DFT results

crystal  space group  system  measured  method  remark  calculated band gap [eV]
hexagonal KICl2(11-20) surface  P63/mmc, no. 194  12.5 Å thick film  -  DFT-r2SCAN  -  2.38
Zr2NbIn  -  (110) slab, thickness ~12 Å, Sn replacing the outermost In atoms  -  DFT-HSE06  -  0.00
monoclinic TaVPt2  C2/m, no. 12  -  -  DFT-HSE06  -  0.00
tetragonal Y2Au2Bi  P4/mbm, no. 127  -  -  DFT-r2SCAN  -  0.00
tetragonal Zr2TiO6(100) surface  P42/mnm, no. 136  4.8 Å thick film  -  DFT (LDA)  -  3.68
tetragonal Pd3Al(101) surface  I4/mcm, no. 140  8.9 Å thick film  -  r2SCAN+SOC  -  0.00
orthorhombic Ba2MgP2(100) surface  Cmc21, no. 36  6.6 Å thick film  -  HISS  -  0.82
Sc4Ru3Si  -  (110) slab, ca. 9 Å thick, in the ordered crystal's own setting  -  DFT (LDA)  -  0.00
orthorhombic Cr3GaC(110) surface  Cmcm, no. 63  10.9 Å thick film  -  BEEF-vdW  doubtful  0.00
AuCuIn  I4mm  (100) surface, 8.5 Å film  -  DFT-PBEsol  -  0.00
trigonal In3SbTe2(10-10) surface  P-3m1, no. 164  3.7 Å thick film  -  DFT-HSE06  -  0.00
V2W5  C2/m  -  -  HISS  -  0.00
orthorhombic Ti2VO6(001) surface  Pnnm, no. 58  12.4 Å thick film  -  DFT-PBEsol  -  0.00
In6Sn7  R-3m  (10-11) surface, 10.9 Å film  -  WC  -  0.00
triclinic BaSiTe3(001) surface  P-1, no. 2  7.9 Å thick film  -  vdW-DF2  -  1.24
tetragonal Rh3Al(100) surface  I4/mmm, no. 139  3.8 Å thick film  -  DFT-r2SCAN  -  0.00
BaNiF6  -  (11-20) film, about 11 Å thick  -  DFT-HSE06  -  3.69
Heusler HfPd2Al(110) surface  -  6.7 Å thick film  bulk HfPd2Al (L2_1, Fm-3m): band gap = 0 eV (a metal, no gap)  DFT-PBEsol  -  0.00
monoclinic ScVAsPO8  Cm, no. 8  -  -  DFT-r2SCAN  -  0.98
tetragonal CrFe2Al(110) surface  P4/mmm, no. 123  7.8 Å thick film  -  DFT-r2SCAN  doubtful  0.00
monoclinic ordered PbSe0.375Te0.5S0.125  Pm, no. 6  -  -  DFT-HSE06  -  0.94
rhombohedral ordered In0.5Al0.5Te(11-20) surface  R3m, no. 160  8.1 Å thick film  -  BEEF-vdW  -  0.37
trigonal ordered Sn0.75Si0.25O2  P3m1, no. 156  -  -  DFT-HSE06  -  3.91
monoclinic ordered In0.2Ga0.8As  Cm, no. 8  -  In0.2Ga0.8As (alloy, F-43m): band gap = 1.13 eV (film, 300 K, direct, epitaxial single crystal on (100) GaAs, n = 1e17 to 1e18 cm-3, electroreflectance)  DFT-r2SCAN  -  0.66